First-principles data

At the HSE06 level, C_{i} in m-ZrO2 (charge -1, spin 1/2, about C1 symmetry, nucleus: Zr with 7 O at 2.05 to 2.34 Å and 1 C at 2.47 Å, 2.47 Å from the atom with the most spin) (remark: this charge is never the stable one) shows a ⁹¹Zr quadrupole coupling constant C_Q of -27.5 MHz, a η_Q of 0.79, a spin density integrated over the atom's Voronoi cell of 0.103 electrons, a site-projected net spin of s character (PAW sphere) of 0.008 electrons, a p-projected spin magnetization within the atom's PAW sphere of 0.001 electrons and a d-projected spin magnetization within the atom's PAW sphere of 0.071 electrons.
At the r2SCAN on HSE06 geometries level, a vacancy of O next to a vacancy of O in HfZrO4 [Pc] (polar orthorhombic phase, Hf and Zr in alternate (001) planes, charge +1, spin 1/2, on the O site with 1 Hf and 2 Zr at a mean 2.11 Å and the O site with 2 Hf and 2 Zr at a mean 2.19 Å, about C1 symmetry, nucleus: Zr with 6 O at 2.10 to 2.21 Å, with the most spin) shows a ⁹¹Zr quadrupole coupling constant C_Q of -58.1 MHz and a spin density integrated over the atom's Voronoi cell of 0.258 electrons.